{"formula": "BaPdAs2", "sg": "Cmcm", "xc": "PBEsol", "lowest optical phonon frequency at Γ (imaginary shown as negative) [cm-1]": 67.83}
{"formula": "WTi4C5", "sg": "I4/m, #87", "xc": "SCAN", "remark": "doubtful: it includes the strain energy of another functional's geometry", "enthalpy of formation [eV per atom]": -0.85}
{"formula": "Sc3RuPt2", "sg": "C2/m, #12", "xc": "HSE06", "mean atomic volume [Å3/atom]": 17.0}
{"formula": "HfZr5Rh4Cu2", "sg": "I4mm, #107", "case": "(110) biaxial strain, ε = +1.5%", "xc": "PBEsol", "mean atomic volume [Å3/atom]": 17.1}
{"formula": "SrGeP2O8", "sg": "C2/m, #12", "case": "uniaxial ε_[010] = +1%, ε⊥ = 0", "xc": "r²SCAN", "average nearest-neighbour interatomic distance [Å]": 1.646, "shortest Ge–neighbor distance in the first coordination shell [Å]": 1.826, "distance from Ge to its farthest first-shell neighbor [Å]": 1.902}
{"formula": "Cd2PtO4", "sg": "Pbam", "xc": "MACE-MPA-0 (machine-learned potential)", "mean atomic volume [Å3/atom]": 12.9}
{"formula": "BaMg2As2", "sg": "I4/mmm, #139", "xc": "AFQMC", "cohesive energy (E_coh) [eV per atom]": 3.277}
{"formula": "Ca2Rh3Co", "sg": "R-3m", "xc": "r2SCAN+rVV10", "net magnetization [μ_B/atom]": 0.35}